Computed values

r²SCAN predicts that cleavage along the (100) plane of N1 Ti2 (P4$_2$/mnm, #136) (anti-rutile-type structure) (remark: this method missed its lab check; r2SCAN probably overstates the clean faces' magnetism; leaves out plastic flow and lattice trapping) has a Griffith mode-I fracture toughness (lowest over the crack front's directions) of 1.16 MPa m^0.5 and a Griffith mode-I fracture toughness (highest over the crack front's directions) of 1.34 MPa m^0.5. HSE predicts that interstitial H in amorphous In-Ga-Sn-Zn oxide (In:Ga:Sn:Zn = 2:1:1:2) (Fermi level at the conduction band minimum, against ½H2) (remark: a learned potential made the glass; the activation energy is too high, to judge by measurements on In-Ga-Zn oxides) has a standard deviation over samples of the lowest formation energy plus long-range migration barrier (charge +1) of 0.13 eV. r2SCAN+rVV10 gives tetragonal P42/nmc Hf$_{0.5}$Zr$_{0.5}$O$_2$ with La and V substituting 9.38% and 9.38% of the cations, respectively (fully relaxed Hf$_{13}$Zr$_{13}$La$_3$V$_3$O$_{64}$ supercell, one special quasi-random structure) (remark: the tetragonal cell is distorted, and is tetragonal only on average) a mean Born effective charge of La of 4.33 e, a mean Born effective charge of Hf of 5.35 e, a mean Born effective charge of Zr of 5.42 e, a mean Born effective charge of V of 4.92 e and a mean Born effective charge of O of -2.62 e. r²SCAN predicts that the Ir$_\text{i}$ defect in Si2 Ti1 (Fddd, #70) has a Bader charge of Ir of -3.13 e, a magnetic moment of Ir of 0 μB, a relaxation volume of 27.4 Å³, a shortest Ir-Si distance of 2.22 Å and a shortest Ir-Ti distance of 2.62 Å. r2SCAN+rVV10 gives the reaction AsH2C(CH3)3(g) + CH3* → AsHC(CH3)3* + CH4(g) (exchange with a surface group; the molecule's H atom bonds to the surface group's C atom, and the rest of the molecule stays on the surface) at a surface In atom on otherwise adsorbate-free InP(110) surface (neighbouring P atom carrying H, lateral cell area 1.47 nm²) a Bader charge of the reacting In atom at the transition state of 1.05 e, a Bader charge of the reacting C atom at the transition state of -0.42 e, a Bader charge of the reacting As atom at the transition state of 0.31 e and a Bader charge of the reacting H atom at the transition state of 0.15 e. r²SCAN predicts that a Zn atom (with a share of the trapped electrons; neighbours O at 2.01, 2.07 and 2.16 Å; nearest metal Zn at 2.44 Å; 1.72 Å from the defect) at an O vacancy (charge 0; the missing O was bonded to 4 Zn; nearest metals Zn at 1.5 Å, Zn at 1.7 Å, Zn at 2.4 Å, Zn at 2.9 Å and Zn at 3.0 Å) in Ga-Zn-O in the amorphous phase (Ga:Zn at. ratio 1:5) (remark: not checked against measurements; a learned potential made the glass; includes a lasting rearrangement of the glass; with the core hole its sign may differ) has an initial-state Zn 1s binding-energy shift (relative to its element's mean in the defect-free film) of 0.38 eV and an initial-state Zn 1s binding-energy shift (relative to the same atom without the defect) of 0.71 eV. DD-r2SCAN gives the C$_\text{O}$–V$_\text{O}$ center in α-Al$_2$O$_3$ (spin magnetic moments of 1 and 0 μB in charge states -1 and -2, respectively, metastable in charge state -2) (remark: such values missed their lab check) a relaxation energy (charge -1, from the geometry of charge -2) of 1.32 eV, a Huang Rhys factor (charge -1, from the geometry of charge -2) of 24, an effective phonon energy (charge -1, along the -1/-2 configuration coordinate) of 47 meV, a relaxation energy (charge -2, from the geometry of charge -1) of 1.50 eV, a Huang Rhys factor (charge -2, from the geometry of charge -1) of 28 and an effective phonon energy (charge -2, along the -1/-2 configuration coordinate) of 46 meV. r²SCAN predicts that hafnium interstitial in amorphous HfO$_2$ (Fermi level in the centre of the gap) (remark: not checked against measurements; a learned potential made the glass) has a most stable charge state of 4 e. LC-ωPBE-D3(BJ)/SMD//B3LYP-D4 gives the aqueous cleavage of the Ge-H bond of Ge(GeH3)(SiH3)2-H (a cluster model of SiGe) by HF2⁻ (3 further explicit waters, etchant at 1 mol/L, direct path with no adduct) (remark: this method missed its lab check) a Gibbs energy of the reactant complex relative to the separated reactants (25 °C) of 29.8 kJ/mol, a Gibbs energy of the transition state relative to the separated reactants (Ge-F forms, Ge-H breaks and H transfer, 25 °C) of 145.7 kJ/mol and a Gibbs energy of the product complex relative to the separated reactants (25 °C) of 38.9 kJ/mol. HSE06 (relaxed in HSE06) + transition-state theory with r2SCAN prefactors gives interstitial O in amorphous In-Ga-O with an In/Ga atomic ratio of 1/1 (averaged across sites) (remark: a learned potential made the glass; not checked against measurements; it may sooner change its charge at some sites; a lower hop is often missed) a log10 of the lowest-barrier hop's rate per second (charge -2, the spare oxide ion moves on, at 100 °C) of 1.7, a log10 of the lowest-barrier hop's rate per second (charge -2, the spare oxide ion moves on, at 250 °C) of 5.0 and a log10 of the lowest-barrier hop's rate per second (charge -2, the spare oxide ion moves on, at 400 °C) of 6.9. HSE predicts that Al-site Bi in zincblende aluminum phosphide (remark: spin-orbit coupling matters here, and is left out) has a transition level above valence band (+2/+1) of 0.74 eV, a transition level below conduction band (+2/+1) of 1.55 eV, a transition level above valence band (+1/0) of 1.33 eV and a transition level below conduction band (+1/0) of 0.95 eV. G0W0@ωB97X-D3(BJ)//ωB97X-D3(BJ) predicts that gaseous B(OEt) (name: ethoxoboron) (remark: not checked against measurements) has a binding energy of occupied level 9 (counted from the highest, with levels of like energy grouped) of 22.4 eV, a binding energy of occupied level 10 (counted from the highest, with levels of like energy grouped) of 25.6 eV and a binding energy of occupied level 11 (counted from the highest, with levels of like energy grouped) of 33.1 eV. HSE predicts that the C$_\text{O}$–Ge$_\text{Zr}$ center in monoclinic ZrO$_2$ (charge -1, spin 1/2, on the O site with 4 Zr at a mean 2.21 Å, about C1 symmetry, nucleus: O with 3 Zr at 2.04 to 2.15 Å, 2.71 Å from the atom with the most spin) (remark: this charge is never the stable one) has an isotropic ¹⁷O hyperfine coupling a of -7.70 MHz, an axial ¹⁷O hyperfine coupling b (A∥ = a + 2b) of -2.61 MHz, a quadrupole coupling eQVzz/h of ¹⁷O of -1.08 MHz, a field-gradient asymmetry η of 0.51, a net spin on the atom (in its Voronoi cell) of 0.017 electrons and a net s spin on the atom (in its PAW sphere) of 0.001 electrons. r2SCAN with semicore states predicts that an O atom (bonded to 1 In, 2 Ga and 1 Zn at 1.89 to 2.14 Å) in amorphous multicomponent oxide with In, Ga and Zn cations in a mole ratio of 3:2:1 (no defects, quench #5) (remark: such values missed their lab check; a learned potential made the glass) has a quadrupole coupling C_Q of ¹⁷O of 2.84 MHz. HSE06//r2SCAN+rVV10 predicts that the reaction HBr(g) → HBr(surface, split or whole) on initially clean beta-Si$_3$N$_4$(10-10) after adsorption of 1.5 × 10¹⁴ HBr molecules/cm² (in-plane supercell area: 1.32 nm2) (remark: not checked against measurements; a rebuilt layer, which a real surface needn't reach) has a mean reaction energy (from zero up to this coverage) of -4.16 eV and a mean reaction energy (from 0.8 per nm² up to this coverage) of -4.28 eV. RPBE predicts that diffusion of the interstitial Cu along the Σ7 (321)[-111] symmetric tilt grain boundary in rock-salt TiN (remark: not checked against measurements; a path might leave an antisite behind; may depend on the cell's width) has a migration barrier (along [1-45]) of 3.66 eV, a migration barrier in the easiest direction minus the bulk's of 1.13 eV and a migration barrier in the easiest direction minus the bulk's, plus the segregation energy of -4.31 eV. LDA predicts that Hf$_{0.5}$Zr$_{0.5}$O$_2$ with the monoclinic P21/c structure, Lu acceptors on 6.25% of the cation sublattice, O-site vacancies (1.56%) providing charge compensation (in-plane cell vectors of the polar phase's (001) plane scaled by -2% biaxial strain, own orientation of lowest energy, one special quasi-random Hf$_{15}$Zr$_{15}$Lu$_2$O$_{63}$ cell) (remark: not checked against measurements) has an energy relative to the polar Pca21 film of -25.2 meV per formula unit. r2SCAN with a full core hole predicts that an O atom (of a hydroxyl; neighbours In at 2.22 Å (which has 6 O), In at 2.25 Å (6 O), In at 2.27 Å (6 O); H at 0.985 Å; 0.98 Å from the defect) at interstitial H (charge +1; as a hydroxyl; nearest metals In at 2.4 Å, In at 2.7 Å, In at 2.8 Å, In at 2.9 Å and In at 3.7 Å) in glassy In$_2$O$_3$ (spectral broadening 1 eV, measured ZnO peak used as the energy calibration standard) (remark: not checked against measurements; a learned potential made the glass) has a peak cross-section of the O K-edge absorption (1st of 2 peaks) of 1.04 Mb and a peak cross-section of the O K-edge absorption (2nd of 2 peaks) of 0.87 Mb. LDA predicts that wurtzite AlN with Li on 12.5% of the cation sites and Ta on 12.5% of the cation sites (stress-free, one quasi-random Al36Li6Ta6N48 cell, lowest unconstrained path found for polarization reversal in 48 formula units) (remark: not checked against measurements) has a switching barrier of 10.5 meV per formula unit. r2SCAN on HSE06 geometries gives the C$_\text{O}$–W$_\text{Hf}$ center in monoclinic HfO$_2$ (P2$_1$/c, #14) (charge -1, spin 1/2, on the O site with 4 Hf at a mean 2.20 Å, about C1 symmetry, nucleus: Hf with 7 O at 2.04 to 2.27 Å, 3.43 Å from the atom with the most spin) (remark: hardly checked against measurements for such a metal; the isotropic part lacks core polarization) an isotropic ¹⁷⁷Hf hyperfine coupling a of 17.4 MHz and an axial ¹⁷⁷Hf hyperfine coupling b (A∥ = a + 2b) of -0.38 MHz. r2SCAN on r2SCAN+rVV10 geometries gives a surface Si atom (bonded to 3 Si, and to C of the adsorbate; 1.9 Å below the adsorbate-free surface's top heavy atom) beside reacted CF2 (turned into C2H3F2 (with CH3 from the slab, on Si)) on Si(111), with one CH3 on each top Si atom (coverage 0.87 per nm²) (remark: other products may be lower) a Bader charge of Si (ground state) of 0.45 e and a Bader charge of Si (with the core hole, counting its charge) of -0.79 e. r2SCAN with semicore states predicts that the 102 O atoms in amorphous In-Zn oxide (In:Zn = 5:1) (defect-free, quenched sample 7) (remark: such values missed their lab check; a learned potential made the glass) has a mean size of the quadrupole coupling C_Q of ¹⁷O (over all) of 2.92 MHz, a mean size of the quadrupole coupling C_Q of ¹⁷O (over the 30 bonded to 3 metals) of 4.28 MHz and a mean size of the quadrupole coupling C_Q of ¹⁷O (over the 72 bonded to 4 metals) of 2.35 MHz. rev-vdW-DF2 with HSE06 band edges predicts that K on Si's site in HfSiO4 (I41/amd) (with the pure elements as reservoirs) (remark: not converged with the cell's size; not checked against measurements) has a formation energy with Fermi level in mid gap of 10.31 eV and a most stable charge with Fermi level in mid gap of -3 e. r2SCAN ΔSCF on HSE06 geometries gives an O atom (bonded to 3 Al at 1.73 to 1.88 Å; 3.7 Å from the defect's centre; 5.4 Å into the amorphous Al2O3 from the other interface) at an O vacancy (charge 0; 4.4 Å into the amorphous Al2O3 from the interface) in a stack of amorphous SiO$_2$ with an amorphous Al$_2$O$_3$ overlayer (remark: atoms' shifts narrowly missed their lab check; one small model of the interface; includes a wider rearrangement of the stack; atoms move off their sites) a core-level O 1s binding-energy shift (relative to the mean line inside the amorphous Al2O3 without the defect) of -0.39 eV. RPBE on r2SCAN geometries gives the Pt$_\text{B}$ defect in B2 Hf1 (P6/mmm, #191) (remark: not checked against measurements; may not be converged with the cell's size) a solution energy (against bulk Pt and bulk B) of 3.78 eV. r2SCAN molecular dynamics predicts that the recoil ejection of Mo from the surface of initially bare Mo(110), then modified (added H: 21.5 per nm²) (kick along the outward normal to the Mo atom, which has 10 Mo-Mo and 4 Mo-H bonds to the surface and lies 1.17 Å below the highest atom, 0.84 nm² cell at 0 K) (remark: this method missed its lab check on differences between elements' cohesive energies; it probably has to squeeze past another atom; from the kinematics of one elastic head-on hit from behind, so not a sputtering threshold) has a minimum He ion energy to give the threshold recoil of 64.2 eV, a minimum Ne ion energy to give the threshold recoil of 17.2 eV, a minimum Ar ion energy to give the threshold recoil of 11.9 eV, a minimum Kr ion energy to give the threshold recoil of 9.91 eV, a minimum Xe ion energy to give the threshold recoil of 10.1 eV and a minimum electron energy to give the threshold recoil of 327 keV. RPBE ΔSCF on r2SCAN+rVV10 geometries gives a surface Cu atom (bonded to 9 Cu, and to C of the adsorbate; 0.1 Å above the adsorbate-free surface's top heavy atom) beside reacted LaCp3 (split into C10H10La (on Cu) and C5H5 (on Cu)) on uncovered (111) face of copper (1.14 nm⁻² coverage) (remark: its lab check passed, but had no case like this; other products may be lower) a core-level Cu 2p3/2 binding energy (from the Fermi level, calibrated to one measured line) of 932.75 eV and a core-level Cu 2p3/2 binding-energy shift (relative to the substrate's own line) of -0.06 eV. r2SCAN+rVV10 on rescaled r2SCAN geometries gives the V_C–P complex in C1 Ta1 (Fm-3m, #225) (P coordination: 6 Ta, incl. E$_f$(V_C) vs. elemental C, P source: P2 gas) (remark: not checked against measurements) a solution energy (without zero-point energy) of 1.06 eV and a solution energy (with zero-point energy from r2SCAN) of 1.11 eV. DD-PBE0 on HSE06 geometries gives Al on Si's site next to Sc on Si's site in 4H-SiC (P63mc) (4H polytype, charge -1, spin 1/2, on the hexagonal site of Si and the quasi-cubic site of Si, about Cs symmetry, nucleus: Al with 4 C at 1.95 to 1.99 Å, part of the defect, 1.99 Å from the atom with the most spin) a quadrupole coupling eQVzz/h of ²⁷Al of 5.99 MHz and a net spin on the atom (in its Voronoi cell) of 0.008 electrons. HSE gives the S$_\text{O}$–V$_\text{Ga}$ center in beta-Ga$_2$O$_3$ (C2/m, #12) (CN(Ga site) = 4 O at 1.84 Å on average, CN(O site) = 3 Ga at 1.87 Å on average, total moment 1 μ_B in the +2 charge state and 0 μ_B in the +1 charge state, using the metastable structure of the +1 charge state) (remark: it has rearranged away from the named sites; one charge is never the lowest (negative U); the same atoms are lower as another defect; such barriers missed their lab check, and real ones can be far lower) a classical capture barrier from the configuration-coordinate curves (electron capture at charge +2) of 0.01 eV and a Marcus capture barrier (electron capture at charge +2) of 0.01 eV. rev-vdW-DF2 gives the sublimation Ba2(C9H19N4)4(s) → Ba2(C9H19N4)4(g) (C9H19N4 has SMILES CC(=CC(C)=NN(C)C)[N-]N(C)C) (molecular crystal, space group P-1, Z = 1 in the primitive cell) (remark: this method missed its lab check on differences between like compounds; probably too high, as the crystal has no thermal expansion or disorder; a very soft mode may overstate the entropy and pressure) a sublimation entropy at 298 K and 1 bar of 307 J/(mol K). PBEsol on HSE06 geometries gives interstitial O (charge -2; 1.1 Å into the amorphous InGaZnO4 from the interface; nearest its centre are O at 0.0 Å, Zn at 2.0 Å and Hf at 2.1 Å) in a stack of amorphous HfO2 on amorphous InGaZnO4 (remark: atoms' shifts narrowly missed their lab check; one small model of the interface; includes a wider rearrangement of the stack; atoms move off their sites) an initial-state O 1s binding-energy shift caused by the defect (one atom 2.9 Å from the defect's centre, the higher in value of 2 sorts there) of -0.37 eV, an initial-state O 1s binding-energy shift caused by the defect (one atom 3.0 Å from the defect's centre) of -0.58 eV, an initial-state O 1s binding-energy shift caused by the defect (one atom 3.1 Å from the defect's centre) of -0.22 eV, an initial-state In 3d binding-energy shift caused by the defect (one atom 3.2 Å from the defect's centre) of -0.91 eV, an initial-state Ga 2p binding-energy shift caused by the defect (one atom 3.3 Å from the defect's centre) of -0.04 eV and an initial-state O 1s binding-energy shift caused by the defect (one atom 3.3 Å from the defect's centre, the lower in value of 2 sorts there) of -0.42 eV.